Calculated properties

[r2SCAN] alpha-alumina in R-3c, #167, Zr substitutional on Al complexed with a F substitutional on O (Zr_Al–F_O), most favourable atomic arrangement for each defect charge (remark: the spin is unsure; not checked against measurements): relaxation volume (charge 0) = 16.9 Å³, slope of the formation energy with tensile biaxial strain in the (001) plane (charge 0) = -304 meV/%, slope of the formation energy with tensile strain under uniaxial stress along [100] (charge 0, minimum over orientations) = -195 meV/%, slope of the formation energy with tensile strain under uniaxial stress along [100] (charge 0, maximum over orientations) = -63 meV/%
[r2SCAN on HSE06 geometries] tetragonal strontium titanate in I4/mcm, #140, Ir substitutional on Ti (Ir_Ti), charge +1, spin 1, about C1 symmetry, nucleus: O with 1 Ir at 1.89 Å, 1 Ti at 2.11 Å and 3 Sr at 2.68 to 2.79 Å, 1.89 Å from the atom with the most spin (remark: some of the distortion may be the host's own; in a test radical the isotropic part was over 25% off the all-electron value): isotropic ¹⁷O hyperfine coupling a = -15.4 MHz, axial ¹⁷O hyperfine coupling b (A∥ = a + 2b) = 10.3 MHz
[LDA] a bilayer of α-In2Se3-type In2S3 (fourfold side up) on α-In2Se3-type In2S3 (fourfold side down) in AbBcA AcBbA stacking, under a vertical pressure of 1 GPa, sites lettered from the bottom, anions in capitals (remark: not checked against measurements; a layer's own planes slip at some shifts, so it may keep its form only by symmetry): energy (enthalpy) relative to AbBcA BaCcB stacking = 152.42 meV per unit cell, interlayer spacing between the facing atomic planes = 3.435 Å
[harmonic transition-state theory on r2SCAN+rVV10//rev-vdW-DF2] reaction Al(CH3CH(CH2)CH3)* + H* → Al* + CH3CH(CH3)CH3* on Al/Cu-terminated θ-CuAl2(101) (remark: the same calculation in rev-vdW-DF2 missed its lab check on barriers): log10 of the forward rate constant in s⁻¹ (200 °C, per site at unit coverages) = -4.8, log10 of the forward rate constant in s⁻¹ (300 °C, per site at unit coverages) = -1.7, log10 of the forward rate constant in s⁻¹ (400 °C, per site at unit coverages) = 0.5, log10 of the backward rate constant in s⁻¹ (300 °C, per site at unit coverages) = -1.5
[HSE06] Si(001)/Si4O5N2 interface, Si dangling bond (backed by three Si, a centre of the Pb family) with added O near the interface, distance from interface 1 into the Si: 0.9 Å (remark: one site in one model; the passivant also bonds to other atoms; its rebonding leaves an atom further out short of a bond; this method missed its lab check): isotropic Si-29 hyperfine coupling of the atom with the most spin (charge state 0) = -316.3 MHz
[transition-state theory on r2SCAN+rVV10] clean GaAs(111)A-2×2, reaction Sb(CH3)3(g) → Sb(CH3)2* + CH3* (dissociative adsorption; Sb(CH3)2 goes to the Ga atom and CH3 to the As atom) at two bonded surface atoms (bare Ga and bare As), 1.66 nm² cell (remark: this method missed its lab check on barriers; a structure isn't fully relaxed): log10 of the rate of crossing the barrier in s⁻¹ (from the gas at 1 Torr, per free site, 400 °C) = -11.9, log10 of the rate of crossing the barrier in s⁻¹ (from the gas at 1 Torr, per free site, 550 °C) = -9.4, log10 of the rate of crossing the barrier in s⁻¹ (from the gas at 1 Torr, per free site, 700 °C) = -7.6, log10 of the rate constant of crossing the barrier in s⁻¹ (from the adsorbed state, 400 °C) = -5.7, log10 of the rate constant of crossing the barrier in s⁻¹ (from the adsorbed state, 550 °C) = -2.3, log10 of the rate constant of crossing the barrier in s⁻¹ (from the adsorbed state, 700 °C) = 0.1
[rev-vdW-DF2] an antiparallel bilayer of MgCl2 on PtSe2 midway between AbC AcB and AbC BaC stacking, sites lettered from the bottom, anions in capitals, strained to a common lattice (remark: not checked against measurements): electrostatic potential step (vacuum above minus below) = 173.6 mV
[r2SCAN molecular dynamics] gallium phosphide in F-43m, #216, struck P lattice atom, 4-fold coordinated by Ga, 144 atoms in the cell, 0 K, knock-on direction ≈3° from [100] and 52° from an outward bond vector, Ga atom 4.2 Å ahead and 1.8 Å off that line (remark: not checked against measurements): energy stored in the relaxed damage (after a recoil of 13.1 eV) = 7.65 eV, energy stored in the relaxed damage (after a recoil of 14.3 eV) = 7.66 eV
[PBEsol ΔSCF on r2SCAN+rVV10 geometries] hydroxylated m-ZrO2(-111) surface with terminal OH, bridging OH and H2O coverages of 2.3, 2.3 and 2.3 nm⁻², surface Zr atom (bonded to 6 O, and to N of the adsorbate; 1.9 Å below the adsorbate-free surface's top heavy atom) beside the adsorbed product of the step O-H* + Hf(NEtMe)4 → O-Hf(NEtMe)3* + HNEtMe, adsorbate coverage of 0.75 per nm² (remark: its lab check passed, but had no case like this; its calibration, in a metal, may not carry over; the product may have lower forms; less sure for a transition metal in a compound): core-level Zr 3d5/2 binding energy (from the vacuum level of the adsorbate-free surface, calibrated to one measured line) = 185.85 eV
[HSE06] GaAl3P4 in P-43m, Rh on Al's site, an ordered alloy (remark: a charge may not be stable): highest stable charge = 2 e, lowest stable charge = -2 e
[HSE06 on r2SCAN geometries] a-In–Ga–Zn–O with cation ratio In:Ga:Zn = 1:4:1, O atom (bonded to 1 In and 2 Ga; 2.91 Å from the defect) at interstitial H (charge +1; as a hydroxyl; nearest metals Ga at 2.3 Å, Ga at 2.4 Å, Ga at 2.7 Å, Ga at 3.0 Å and Ga at 3.0 Å) (remark: such values missed their lab check; a learned potential made the glass): quadrupole coupling C_Q of ¹⁷O = 5.59 MHz
[LAK on r2SCAN geometries] a-In–Ga–Zn–O with cation ratio In:Ga:Zn = 2:3:1, Zn atom (neighbours O at 1.92, 1.95, 2.15 and 2.44 Å; H at 1.65 Å; nearest metal In at 3.03 Å; 1.65 Å from the defect) at interstitial H (charge -1; as H on metal; nearest metals Zn at 1.6 Å, Ga at 1.7 Å, Ga at 3.2 Å, Ga at 3.5 Å and Zn at 3.6 Å) (remark: such values missed their lab check; a learned potential made the glass; usually not the lowest form at this charge; the sign means little, as η is near 1): quadrupole coupling C_Q of ⁶⁷Zn = 27.0 MHz, field-gradient asymmetry η = 0.92
[r2SCAN on r2SCAN+rVV10 geometries] fluorinated monoclinic HfO2(001), with 7.6 bridging F per nm², N atom (bonded to H and 2 C, and to Hf of the surface; donating an H bond to O) of intact adsorbed HNMe2, coverage 0.95 per nm² (remark: one of several forms of this termination; the surface is metastable, as it has a lower form): Bader charge of N (ground state) = -1.20 e, Bader charge of N (with the core hole, counting its charge) = -1.22 e, adsorbate's gain of Bader electrons with the core hole (which overstates the charge transfer) = 0.18
[HSE06] zinc orthostannate in P4122, #91, Ir substitutional on Sn (Ir_Sn): emission width at 300 K (electron capture at charge +1) = 0.57 eV
[ωB97M-V//ωB97X-D3(BJ)] gaseous Ru(CH3N(CH3)NH)F4 (remark: the quartet is spin-contaminated, so the true gap may be twice this; spin-contaminated; a ground state's spin is unsure): energy of the quartet relative to the doublet = 10.4 kJ/mol
[non-spin-polarized r2SCAN+rVV10//rev-vdW-DF2 in VASP] reaction Ni(cyclo[CCHCHCHCH])(CH2CHCH2)* → Ni(CH2CHCH2)* + cyclo[CCHCHCHCH]* on NiAl(100) (remark: the same calculation in rev-vdW-DF2 missed its lab check; these minima needn't be the lowest): forward barrier from the local minimum just before the transition state = 0.238 eV, reverse barrier from the local minimum just after the transition state = 0.266 eV
[r2SCAN+rVV10] initially bare Ru(10-10), after adsorbing 2.2 Cl per nm², reaction 1/2 Cl2(g) → Cl(surface), 0.92 nm² cell (remark: this method missed its lab check; its electronic state is in doubt; r2SCAN+rVV10's magnetism here may be an artefact): mean reaction energy (from zero up to this coverage) = -2.83 eV, mean reaction energy (from 1.1 per nm² up to this coverage) = -2.85 eV
[rev-vdW-DF2] α-cristobalite SiO2(101) surface with 4.9 single silanol groups per nm², band of the rock of CH3 bonded to two Al (mixed with the Si-O stretch of OH bonded to Al and Si; the higher in wavenumber of 2 such; one mode per cell) at the reacting site after the step O-SiMe3* + Al2Me6 → O-Al2Me5* + SiMe4 (earlier: SiMe3(NMe2) binds at O-H and loses NMe2 as HNMe2), 1.6 nm² supercell (remark: not checked against measurements; the product may have lower forms): infrared intensity (per cell, field normal to the surface) = 0.3 km/mol
[binary-encounter-Bethe (BEB) theory on Hartree-Fock orbitals with an ωB97M-V threshold] gaseous GeMe2Et, name: ethyldimethylgermanium (remark: this method missed its lab check): peak total electron-impact ionization cross section = 15.3 Å²
[r2SCAN+rVV10] initially bare β-Si3N4(10-10), after adsorbing 4.5 HBr per nm², 1.32 nm² cell (remark: a rebuilt layer, which a real surface needn't reach; from a provisional projection): mean ICOHP of the intact back bonds to Si before the modification (surface N bonded to 1 H of the added atoms) = -10.63 eV, mean ICOHP of the intact back bonds to Si after the modification (surface N bonded to 1 H of the added atoms) = -8.46 eV
[HSE06] beta-gallium oxide, Ti substitutional on Ga complexed with a Be substitutional on Ga (Ti_Ga–Be_Ga), charge +1, spin 1/2, on the Ga site with 4 O at a mean 1.84 Å and the Ga site with 6 O at a mean 2.00 Å, about Cs symmetry, nucleus: Ti with 6 O at 1.87 to 2.10 Å, part of the defect, 3.51 Å from the atom with the most spin (remark: transition-metal guests' couplings missed their lab check): principal ⁴⁷Ti hyperfine value (smallest in size) = 0.14 MHz, principal ⁴⁷Ti hyperfine value (middle in size) = 0.14 MHz, principal ⁴⁷Ti hyperfine value (largest in size) = -0.16 MHz, core-polarization part of the isotropic ⁴⁷Ti hyperfine coupling = -0.06 MHz
[ωB97X-D3(BJ)] the transition state of the gas-phase protolysis WOF4 + PH3 → WO(PH2)F3 + HF, singlet path: magnitude of the imaginary frequency = 1089 cm-1, total Hirshfeld charge on the first reactant's atoms = -0.22 e
[r2SCAN] amorphous gallium-zinc oxide (1:2 Ga:Zn), O atom (bonded to 1 Ga and 3 Zn; 2.97 Å from the defect) at an O vacancy (charge +2; the missing O was bonded to 2 Ga and 2 Zn; nearest metals Zn at 2.1 Å, Ga at 2.2 Å, Ga at 2.5 Å, Zn at 2.6 Å and Zn at 3.1 Å) (remark: such values missed their lab check; a learned potential made the glass; includes a lasting rearrangement of the glass; the sign means little, as η is near 1): quadrupole coupling C_Q of ¹⁷O = -3.81 MHz, field-gradient asymmetry η = 0.94
[HSE06] diamond (carbon), N on a lattice site complexed with Be on a lattice site (N_C–Be_C), defect charge +1, total spin 1, approximate point group C3v: net spin on all the Be atoms = 0.22 electrons, net spin on all the C atoms = 1.77 electrons, net spin on all the N atoms = 0.01 electrons